Relaxed structures from a DFT study of W on In's site near the interface of amorphous HfO2 on amorphous In3GaZn2O8

They can include metastable forms and reference structures, such as a clean host or a free molecule. Learned potentials proposed many of the starting structures, and made any amorphous part.

A periodic cell (Ga10Hf40In29O160WZn20, net moment 1 μB), relaxed in HSE06:
260
Lattice="11 0 0 0 11 0 0 0 26.6804" pbc="T T T"
In 1.741 9.14 0.225
O 4.233 5.698 0.313
O 4.981 0.046 0.542
W 9.606 1.754 0.732
O 3.473 8.175 0.674
Ga 0.812 4.009 0.846
O 10.486 5.294 0.889
O 0.419 7.631 1.038
Zn 5.008 1.906 1.195
O 6.92 5.26 1.412
Zn 6.846 7.251 1.416
O 7.633 9.884 1.429
O 0.482 2.271 1.461
O 8.853 3.121 1.544
O 8.807 7.303 1.481
In 9.678 9.32 1.757
O 0.708 10.035 1.79
In 4.841 9.425 1.874
In 1.835 0.802 2.016
O 9.562 0.595 2.136
In 3.59 6.418 2.118
O 1.815 4.911 2.174
In 8.837 5.186 2.253
Ga 0.678 6.435 2.434
O 3.437 2.101 2.451
Zn 7.22 0.354 2.608
O 6.307 2.178 2.698
Zn 6.056 4.144 2.749
O 5.33 7.522 2.747
O 3.157 10.282 2.825
O 2.055 7.355 3.262
Zn 2.948 3.675 3.475
O 4.481 4.972 3.53
O 10.319 6.004 3.629
O 5.725 10.456 3.57
Zn 4.241 0.73 3.764
In 1.562 9.32 3.818
O 10.214 9.231 3.868
O 7.741 4.524 3.997
O 1.117 0.553 4.156
Zn 7.54 2.474 4.231
In 10.776 3.557 4.277
In 10.069 0.355 4.464
O 8.027 0.551 4.531
In 5.557 6.555 4.697
In 9.357 7.531 4.739
O 7.303 7.84 4.816
O 1.83 3.645 5.095
In 6.696 9.771 5.308
O 3.667 1.34 5.446
O 3.791 6.805 5.84
O 9.858 4.345 5.939
O 1.838 9.021 5.87
Ga 8.024 4.624 6.018
In 1.672 1.405 6.128
O 7.192 2.929 6.093
O 6.344 5.47 6.276
In 2.614 5.144 6.372
O 4.772 9.585 6.368
O 10.746 0.245 6.505
O 9.877 7.999 6.651
Ga 3.365 8.382 6.683
Ga 4.281 0.31 6.854
Zn 5.482 3.416 7.029
Zn 0.29 9.314 6.98
O 7.519 10.31 7.131
In 7.61 1.336 7.381
O 5.513 1.447 7.526
O 3.873 4.198 7.629
O 1.067 5.616 7.591
O 2.704 0.319 7.764
O 8.514 5.36 7.819
O 0.942 2.385 7.929
In 10.639 4.101 7.852
Ga 9.077 7.118 8.017
Zn 6.47 5.992 8.148
O 9.159 2.398 8.226
O 3.015 8.111 8.52
In 10.505 0.701 8.579
O 7.476 7.679 8.771
O 6.314 3.96 8.89
O 0.562 9.82 8.882
Zn 1.417 6.785 9.087
In 7.058 9.735 9.127
O 10.366 7.101 9.319
Zn 2.128 2.118 9.437
Zn 5.366 1.285 9.526
In 2.658 10.005 9.46
O 7.254 0.954 9.593
O 4.877 10.358 9.627
In 8.131 3.646 9.735
In 4.369 4.464 9.681
O 9.128 10.081 9.737
O 5.388 6.372 9.771
O 10.17 4.364 9.895
O 3.993 2.471 9.968
O 2.728 5.717 10.279
Ga 10.533 8.877 10.296
O 10.5 1.28 10.544
In 3.838 7.428 10.624
O 2.307 0.56 10.747
O 1.226 7.953 10.775
Ga 9.865 6.048 10.871
In 7.028 7.135 11.021
In 8.584 0.64 11.189
O 1.675 3.071 11.229
O 8.066 5.36 11.185
O 6.579 9.127 11.159
O 9.151 7.76 11.381
O 3.471 9.15 11.622
Ga 5.088 10.144 11.599
O 8.493 2.762 11.657
In 10.64 3.105 11.656
Zn 0.787 0.436 11.904
In 3.56 1.985 11.995
O 4.074 4.12 12.116
In 2.079 4.899 12.132
O 10.857 9.747 12.123
O 5.414 0.923 12.2
O 10.909 5.314 12.227
O 5.322 6.849 12.463
In 1.379 8.364 12.808
Zn 8.111 4.254 12.902
O 8.072 10.784 12.978
In 9.154 8.888 13.137
O 10.799 1.58 13.174
Ga 5.021 5.203 13.222
O 2.283 6.529 13.467
O 2.586 1.013 13.568
O 6.433 4.183 13.748
O 5.19 9.907 13.662
O 10.693 7.605 13.934
Zn 5.838 8.077 13.944
O 1.243 3.944 13.963
O 7.71 7.807 14.074
Hf 6.38 0.451 14.187
O 9.283 4.656 14.386
Hf 0.091 5.693 14.395
Zn 3.379 10.399 14.372
Zn 9.794 0.767 14.717
Hf 1.186 2.081 14.698
O 2.251 8.807 14.723
O 5.228 1.974 15.04
O 4.365 5.358 14.97
O 8.083 0.434 15.38
Hf 3.13 6.999 15.392
O 0.492 10.981 15.388
Zn 8.322 6.777 15.53
O 10.445 2.454 15.691
Hf 5.854 3.942 15.715
O 4.893 8.021 15.658
O 1.538 5.871 15.957
O 2.488 2.439 16.216
O 10.038 6.017 16.25
O 5.857 10.81 16.161
O 7.514 2.833 16.319
O 6.995 5.481 16.345
O 3.12 10.784 16.314
Hf 9.272 3.929 16.386
Hf 1.376 9.77 16.657
Hf 4.357 1.282 16.811
O 7.639 7.973 17.046
Hf 5.81 8.972 17.184
Hf 7.784 0.955 17.297
O 4.724 3.432 17.303
O 2.512 7.87 17.318
O 10.808 8.338 17.378
O 0.115 4.137 17.598
O 9.469 10.714 17.648
Hf 0.639 6.469 17.687
Hf 1.986 3.35 17.896
O 9.223 2.091 18.248
O 8.629 4.679 18.177
O 5.933 1.302 18.291
Hf 7.085 6.049 18.318
Hf 9.036 8.844 18.319
O 5.31 7.414 18.407
O 4.509 9.911 18.538
O 7.223 10.064 18.517
O 1.29 10.699 18.471
O 3.363 1.948 18.662
O 2.181 5.184 18.738
O 0.886 2.153 19.106
Hf 10.477 0.583 19.216
O 5.989 4.844 19.33
Hf 5.233 3.032 19.404
Hf 10.034 3.688 19.402
Hf 3.607 8.165 19.355
O 10.676 5.89 19.503
O 8.347 7.215 19.474
O 1.48 7.724 19.731
O 10.016 9.507 19.98
Hf 5.895 10.728 20.028
Hf 2.49 0.698 20.055
O 6.821 2.433 20.447
Hf 1.52 5.783 20.631
O 3.614 6.596 20.645
O 4.495 1.045 20.712
O 9.818 1.955 20.678
O 8.681 4.529 20.666
O 2.714 9.727 20.715
O 5.085 9.069 20.927
O 0.634 0.201 20.991
O 0.453 4.005 21.026
O 4.293 3.697 21.122
Hf 9.298 6.356 21.108
Hf 0.714 9.088 21.159
O 7.312 10.65 21.413
O 2.281 1.941 21.698
Hf 7.483 3.496 21.914
O 0.106 6.988 21.871
Hf 0.293 2.161 22.064
O 8.016 7.585 22.092
Hf 4.383 5.503 22.194
O 6.395 5.183 22.393
O 2.26 5.614 22.514
Hf 4.112 2.163 22.628
Hf 3.916 9.149 22.599
Hf 8.177 9.487 22.658
O 1.972 8.57 22.802
O 10.201 9.381 22.765
O 8.855 5.338 22.999
O 4.185 0.063 23.143
O 6.18 2.309 23.147
O 8.905 2.583 23.164
O 4.801 7.352 23.251
O 4.061 4.058 23.613
O 0.591 0.665 23.728
O 0.41 3.238 23.8
Hf 7.252 6.529 23.789
Hf 1.348 6.859 23.786
O 8.613 10.857 24.233
O 7.247 8.593 24.285
Hf 7.524 1.687 24.492
Hf 9.674 4.223 24.487
O 3.191 1.887 24.586
Hf 10.534 10.19 24.625
O 3.831 9.204 24.847
O 10.944 5.875 24.858
O 6.175 0.207 24.998
O 2.824 6.326 24.995
O 5.778 5.818 25.058
O 0.604 8.469 25.192
Hf 4.115 0.145 25.285
Hf 1.149 1.881 25.274
O 7.894 3.51 25.267
O 8.454 6.139 25.417
Hf 3.786 4.28 25.58
Hf 4.487 7.357 25.588
Hf 7.321 9.845 26.049
O 10.424 3.001 26.08
O 9.311 9.076 26.132
O 10.721 0.552 26.168
O 2.03 3.589 26.228
Zn 6.669 4.54 26.336
Hf 10.027 7.054 26.31
O 2.295 0.22 26.381
O 5.182 3.114 26.39
O 8.159 1.06 26.51
O 6.042 8.354 26.665

A periodic cell (Ga20Hf80In59O320WZn40, charge +3), relaxed in HSE06:
520
Lattice="11 11 0 -11 11 0 0 0 26.6804" pbc="T T T"
O -4.972 8.348 0.099
In 1.728 9.14 0.224
O 4.308 5.689 0.268
In 1.691 20.249 0.275
O 4.953 11.028 0.524
O 4.142 16.733 0.488
O -5.879 10.986 0.587
O 3.463 8.181 0.656
Ga 0.78 4.059 0.753
O -7.594 8.248 0.787
W -1.391 12.794 0.773
Ga 0.792 15.049 0.755
In -1.364 1.788 0.946
O -0.562 5.361 0.925
O -0.46 16.419 0.894
O 0.342 7.738 1.098
Zn 5.031 12.857 1.14
Zn -5.838 12.876 1.216
O 0.36 18.792 1.152
Zn 6.873 7.324 1.326
O 7.453 9.638 1.407
O -4.065 16.296 1.379
O -3.993 5.232 1.478
Zn -4.164 7.243 1.51
O -3.355 9.941 1.513
O -2.173 18.317 1.491
O -2.224 7.36 1.604
O -2.029 14.218 1.625
O 0.517 13.386 1.681
In -1.32 9.368 1.79
In 4.892 9.413 1.833
O 0.741 10.123 1.823
In -1.394 20.369 1.764
O 0.583 2.562 1.91
In 1.96 11.829 1.929
In -9.103 11.928 1.937
O 0.678 21.208 1.893
O 1.883 5.027 1.986
In 3.622 6.451 2.038
In -6.223 9.428 1.978
O -1.43 11.662 2.18
In -2.181 16.267 2.244
Zn 7.228 11.367 2.259
In -2.109 5.263 2.411
Ga 0.716 6.458 2.408
O 1.568 15.761 2.362
In 3.582 17.275 2.357
Ga 0.58 17.41 2.403
O 9.238 11.384 2.478
O 3.577 13.039 2.518
O -7.425 13.099 2.465
Zn 5.924 15.047 2.463
O 6.433 13.2 2.552
O 5.358 7.55 2.7
Zn -3.819 11.367 2.7
O -4.514 13.261 2.709
Zn -4.911 15.167 2.716
O -1.827 3.192 2.799
O -5.701 7.481 2.828
O 3.169 10.25 2.856
O -7.938 10.362 2.923
O 2.114 7.361 3.218
Zn 3.021 3.768 3.277
O 2.001 18.222 3.298
O 4.537 5.027 3.462
O 5.862 10.51 3.494
O -5.371 10.53 3.611
O 4.611 15.819 3.63
O -0.536 6.07 3.676
In 1.499 9.255 3.69
In 0.524 14.28 3.698
O -0.726 16.97 3.666
In 1.52 20.187 3.671
Zn 4.28 11.546 3.812
O -0.778 9.29 3.878
Zn -6.848 11.771 3.886
O -0.722 20.101 3.872
In 0.02 3.306 3.994
Zn 7.776 13.388 3.98
O -3.38 15.929 4.023
O 1.068 12.095 4.107
Zn -3.148 13.537 4.148
Zn 3.573 14.197 4.103
O 0.705 1.261 4.296
O -3.113 5.624 4.269
In 9.977 11.123 4.508
In -0.954 11.476 4.504
O -1.233 13.686 4.51
In 5.579 6.598 4.6
O -3.027 11.493 4.614
In -5.176 6.532 4.728
In -1.755 7.51 4.651
O 1.861 3.937 4.785
O 7.326 7.898 4.791
In -1.665 18.451 4.751
O -3.729 8.083 4.905
O 8.024 11.604 4.941
O 1.974 14.656 5.15
In 6.707 9.802 5.279
In -4.348 9.928 5.368
O 3.73 12.474 5.389
O -1.145 3.664 5.644
O -7.504 12.279 5.568
O 3.769 6.925 5.678
O -9.143 9.214 5.717
O 1.84 9.28 5.715
O 7.128 14.062 5.697
O 3.835 17.86 5.676
Ga -2.852 4.631 5.849
Ga -3.237 15.728 5.875
O -3.905 14.015 5.961
In 2.58 5.254 6.217
O 4.74 9.728 6.2
In 1.687 12.338 6.172
In -9.46 12.157 6.263
O -4.752 16.661 6.332
O -4.661 5.461 6.408
O -6.23 9.646 6.405
In 2.69 16.248 6.366
O -1.084 7.994 6.54
Ga -7.642 8.43 6.525
Ga 3.327 8.508 6.502
O 10.679 11.039 6.526
O -0.205 11.215 6.464
O -1.109 19.024 6.611
Zn 0.304 9.29 6.91
Ga 4.363 11.428 6.859
In 7.674 12.357 6.938
Ga -6.766 11.32 6.983
Zn -5.591 14.436 7.017
Zn 5.602 14.577 6.965
O -1.899 16.317 6.978
Zn 0.381 20.195 7.003
O 7.416 10.279 7.172
O -3.49 10.39 7.207
In -3.409 12.425 7.282
O -2.136 5.316 7.433
O 5.643 12.562 7.441
O 3.856 4.349 7.538
O 1.022 5.526 7.484
O -5.496 12.505 7.502
O 1.041 16.546 7.506
O 3.894 15.197 7.591
In -0.4 3.969 7.675
O 2.793 11.347 7.766
In -0.319 15.02 7.847
O 0.88 2.259 7.933
Ga -1.783 7.047 7.909
O -8.307 11.229 7.936
O 0.964 13.342 7.92
Ga -1.844 17.986 7.897
O -1.772 13.418 7.987
O -1.899 2.28 8.061
Zn -4.55 6.02 8.218
O 2.863 8.143 8.246
Zn -4.825 17.136 8.171
O 2.814 19.087 8.253
In -0.542 11.672 8.524
In 10.335 11.572 8.579
O -3.404 7.534 8.716
O -3.452 18.46 8.693
O 0.502 9.811 8.824
O -4.642 15.156 8.788
O 6.393 15.066 8.861
O 0.485 20.754 8.885
Zn 1.494 6.751 8.965
Zn 1.484 17.745 9.039
In -3.929 9.568 9.08
In 7.056 9.638 9.085
O -0.553 7.035 9.282
O -0.62 17.968 9.269
Zn 5.467 12.296 9.448
Zn -8.866 12.919 9.389
Zn 2.21 12.999 9.37
In 2.668 9.825 9.487
O 5.009 10.372 9.549
Zn -5.567 12.284 9.542
In 4.285 4.481 9.62
In -8.408 9.755 9.552
O -5.892 10.363 9.566
O -3.642 12.382 9.602
In 4.383 15.46 9.636
O 9.052 10.021 9.72
O -1.952 10.076 9.71
O 7.336 12.182 9.72
In -2.93 3.305 9.757
O -0.945 4.225 9.788
In -2.994 14.453 9.811
O -1.005 15.288 9.811
O -5.675 6.409 9.861
O 5.23 6.448 9.861
O 4.052 13.447 9.928
O -7 13.46 9.891
Ga -0.475 8.828 10.233
O 2.633 5.673 10.258
O 2.695 16.657 10.257
Ga -0.515 19.794 10.26
O -0.554 1.188 10.528
O -0.549 12.251 10.485
O 1.349 8.078 10.701
O 2.325 11.475 10.679
O 1.276 19.009 10.711
Ga -1.179 5.905 10.769
O -8.666 11.436 10.756
Ga -1.21 16.944 10.824
In -3.961 7.024 11.047
In 6.975 7.047 11.016
O 6.652 9.068 11.126
O 1.663 2.958 11.197
O -2.954 5.251 11.186
In 3.719 7.214 11.163
O -4.328 9.035 11.173
In -2.442 11.599 11.189
O 1.66 13.985 11.168
O -3.003 16.275 11.198
In 3.822 18.157 11.165
O -1.816 7.668 11.305
In 8.556 11.549 11.269
O -1.849 18.676 11.322
O -7.419 9.128 11.487
O 3.573 9.188 11.548
Ga -5.813 10.095 11.541
Ga 5.178 10.125 11.542
In -0.379 3.023 11.599
In -0.372 14.035 11.64
O -2.475 2.678 11.77
Zn 0.785 11.39 11.815
O -2.478 13.706 11.766
Zn -10.226 11.376 11.871
In -7.438 12.92 11.938
In 3.588 12.915 11.941
O 4.055 4.089 12.072
In 2.024 4.786 12.117
O -0.203 9.71 12.055
O -5.555 11.885 12.143
O 4.073 15.076 12.102
In 2.052 15.786 12.114
O -0.199 20.684 12.091
O -0.121 5.229 12.165
O 5.446 11.878 12.214
O -0.123 16.224 12.165
O 5.387 6.771 12.547
O -5.57 6.744 12.577
In 1.297 8.337 12.788
In 1.315 19.309 12.784
Zn -2.948 4.184 12.912
Zn -2.96 15.196 12.931
O -2.94 10.737 12.971
O 8.065 10.672 13.035
In -1.891 8.82 13.053
O -0.158 12.498 13.14
O 2.619 17.599 13.148
In -1.872 19.789 13.106
O -0.168 1.513 13.165
O 2.591 6.608 13.156
Ga 4.963 5.115 13.265
Ga 4.992 16.09 13.296
O 2.618 11.983 13.536
O -5.795 9.874 13.637
O -8.373 12.015 13.57
O 5.224 9.856 13.673
O -0.32 7.5 13.845
O -4.628 15.096 13.781
O 6.4 15.077 13.817
O -0.3 18.471 13.849
O 1.234 14.913 13.93
O 1.231 3.942 13.955
Zn 5.88 8.049 14.002
Zn -5.118 8.071 13.999
O -3.26 7.77 14.099
O -3.267 18.695 14.071
Hf -4.623 11.428 14.196
Hf 6.37 11.421 14.222
Zn -7.624 10.374 14.338
Zn 3.388 10.353 14.329
O -1.801 4.588 14.419
Hf -0.041 5.591 14.372
O -1.792 15.571 14.41
Hf -0.022 16.564 14.374
O -8.756 8.77 14.631
Hf 1.193 2.043 14.692
O 2.228 8.767 14.651
Zn -1.199 11.727 14.686
Zn 9.803 11.737 14.723
Hf 1.207 13.009 14.689
O 4.307 5.307 14.996
O 4.32 16.306 15.016
O -5.789 12.925 15.069
O 5.207 12.923 15.104
Hf 3.141 18.009 15.347
Hf 3.126 7.006 15.352
O -10.494 10.958 15.395
O 0.506 10.955 15.385
O -2.914 11.438 15.367
O 8.081 11.47 15.391
Zn -2.722 6.741 15.582
O -0.542 13.432 15.642
Zn -2.709 17.718 15.579
O -0.547 2.451 15.675
O -6.105 7.999 15.677
O 4.887 7.983 15.679
O 1.47 5.929 15.819
Hf -5.178 14.905 15.759
Hf 5.821 14.899 15.791
O 1.495 16.907 15.798
O -5.122 10.771 16.167
O 5.876 10.769 16.194
O -8.532 13.386 16.234
O 2.475 13.371 16.225
O -0.986 16.947 16.237
O -1.007 5.961 16.253
O -7.868 10.712 16.294
O 3.126 10.714 16.285
Hf -1.751 3.873 16.442
O -4.054 5.461 16.394
O -3.514 13.804 16.356
O 7.478 13.814 16.402
Hf -1.735 14.848 16.425
O -4.06 16.456 16.381
Hf -9.624 9.74 16.683
Hf 1.376 9.741 16.681
Hf -6.658 12.222 16.829
Hf 4.345 12.205 16.855
O -3.366 7.948 17.084
O 7.644 7.948 17.054
Hf 5.814 8.936 17.21
Hf -5.191 8.953 17.215
O 2.47 18.83 17.237
O 2.484 7.839 17.272
Hf -3.217 11.921 17.298
Hf 7.78 11.923 17.324
O -6.321 14.399 17.331
O -0.209 8.298 17.391
O 4.652 14.397 17.355
O -0.202 19.295 17.371
O 0.12 4.129 17.607
Hf 0.624 6.42 17.644
O 0.16 15.118 17.576
Hf 0.657 17.424 17.618
O -1.538 10.691 17.666
O 9.469 10.697 17.671
Hf 1.995 3.321 17.913
Hf 2.042 14.322 17.904
O -1.76 2.092 18.248
O -2.378 4.672 18.226
O -1.739 13.098 18.199
O -2.352 15.667 18.19
O -5.067 12.272 18.296
O 5.942 12.275 18.338
Hf -3.919 17.02 18.347
Hf -1.955 19.818 18.337
Hf -3.931 6.034 18.364
O -5.695 7.407 18.441
O 5.312 7.39 18.437
Hf -1.961 8.818 18.357
O -6.497 9.914 18.549
O 4.496 9.898 18.532
O -3.777 10.044 18.54
O 7.22 10.026 18.533
O -9.707 10.677 18.478
O 1.287 10.688 18.477
O 2.164 5.188 18.71
O -7.639 12.904 18.674
O 3.364 12.884 18.686
O 2.191 16.191 18.706
O 0.891 2.139 19.125
O 0.906 13.157 19.127
Hf -0.519 0.578 19.23
Hf -0.512 11.582 19.213
O -4.991 15.794 19.35
Hf -0.971 3.695 19.442
Hf -7.356 8.174 19.432
Hf 3.618 8.151 19.393
Hf -5.771 13.992 19.415
Hf -0.928 14.695 19.4
O 5.97 15.82 19.35
O -0.335 5.895 19.518
O -2.679 7.211 19.536
Hf 5.239 14 19.457
O -0.29 16.899 19.486
O -2.646 18.194 19.478
O 1.497 7.738 19.765
O 1.537 18.747 19.759
O -0.983 9.508 20.002
Hf -5.091 10.725 20.044
Hf 5.887 10.7 20.037
O -0.967 20.483 19.998
Hf -8.504 11.679 20.077
Hf 2.489 11.694 20.106
O -4.17 13.386 20.449
O 6.819 13.449 20.528
Hf 1.51 5.791 20.629
O 3.618 6.558 20.645
Hf 1.545 16.799 20.619
O -1.179 1.949 20.703
O -6.496 12.034 20.732
O 4.506 12.042 20.743
O -1.179 12.968 20.663
O -2.279 15.529 20.683
O 3.633 17.567 20.667
O -2.301 4.516 20.753
O -8.269 9.737 20.771
O 2.7 9.728 20.753
O -5.921 9.046 20.928
O 5.052 9.035 20.917
O 0.474 3.997 21.034
O -10.364 11.2 20.998
O 0.619 11.208 21.013
O 0.472 15.012 21.036
O -6.689 14.677 21.137
Hf -1.672 17.366 21.104
Hf -1.734 6.359 21.169
Hf 0.697 9.085 21.186
O 4.289 14.686 21.165
Hf 0.729 20.089 21.193
O 7.314 10.635 21.392
O -3.712 10.64 21.461
O -8.704 12.927 21.715
O 2.283 12.937 21.742
O 0.078 6.99 21.892
Hf -3.519 14.498 21.884
O 0.134 18.002 21.873
Hf 7.479 14.486 22.017
Hf 0.31 2.152 22.067
Hf 0.29 13.175 22.058
O -2.952 18.604 22.073
Hf 4.386 5.483 22.206
O -3.002 7.606 22.176
Hf 4.375 16.49 22.236
O -4.586 16.202 22.364
O -4.624 5.176 22.466
O 2.245 5.63 22.522
O 2.258 16.624 22.534
Hf -7.047 9.135 22.642
Hf 3.877 9.139 22.598
Hf 8.217 9.507 22.646
Hf -6.872 13.143 22.636
Hf -2.851 9.515 22.74
Hf 4.143 13.159 22.661
O 1.938 8.555 22.825
O -0.823 9.403 22.833
O 2.009 19.572 22.848
O -0.762 20.392 22.792
O -2.108 16.379 23.017
O -2.199 5.355 23.11
O 4.16 11.043 23.13
O -6.755 11.04 23.18
O -4.802 13.34 23.166
O -2.091 13.624 23.168
O -2.109 2.593 23.273
O -6.131 7.35 23.266
O 4.77 7.352 23.263
O 6.181 13.343 23.271
O -6.954 15.036 23.617
O 0.6 0.677 23.712
O 4.038 15.058 23.666
O 0.415 3.247 23.817
Hf -3.839 6.584 23.834
Hf 1.317 6.848 23.809
O 0.584 11.671 23.769
O 0.416 14.247 23.82
Hf -3.72 17.56 23.773
Hf 1.371 17.87 23.803
O 7.286 8.613 24.249
O 8.615 10.885 24.244
O -2.387 10.924 24.288
O -3.808 8.659 24.36
Hf -1.302 4.191 24.534
Hf -3.467 12.743 24.514
Hf -1.303 15.264 24.483
O -7.789 12.852 24.583
O 3.206 12.855 24.601
Hf -0.491 10.223 24.672
Hf 7.531 12.672 24.662
Hf -0.475 21.24 24.667
O 3.742 9.18 24.835
O -0.122 5.912 24.91
O -7.155 9.214 24.918
O 6.124 11.171 24.946
O -0.03 16.896 24.892
O 5.796 5.795 24.991
O 2.777 6.282 25.023
O -4.81 11.27 25.045
O 2.837 17.349 25.048
O -5.325 5.825 25.174
O 0.565 8.498 25.225
Hf 1.195 12.921 25.247
O 0.606 19.497 25.246
Hf 1.157 1.897 25.253
Hf 4.104 11.097 25.257
Hf -6.839 11.161 25.317
O -3.024 14.541 25.323
O -2.525 17.217 25.424
O -2.983 3.481 25.467
O -2.678 6.248 25.519
Hf 4.474 7.33 25.528
Hf 3.825 4.24 25.591
Hf 3.863 15.346 25.634
Hf -6.577 7.407 25.763
Hf 7.316 9.863 26.026
O -0.131 0.547 26.188
O -0.433 3.098 26.203
O -1.724 9.147 26.208
Hf -3.749 9.884 26.157
O -0.265 11.66 26.247
O -0.469 14.089 26.178
O -1.684 20.134 26.176
O 2.122 3.499 26.293
Zn -4.209 4.652 26.334
O 2.117 14.582 26.281
Zn -4.319 15.581 26.311
Hf -0.954 18.122 26.312
Hf -1.046 7.08 26.362
O 2.292 11.248 26.431
O -5.754 14.075 26.383
O 5.989 8.326 26.548
O -8.59 11.287 26.527
O 5.247 14.207 26.483
O 7.954 11.94 26.617
O -2.849 12.159 26.589
